Simulation summary

## SnZn₂GeN₄ [Pc]
HSE06@PBE results
calculated minimum vertical band gap: 1.883 eV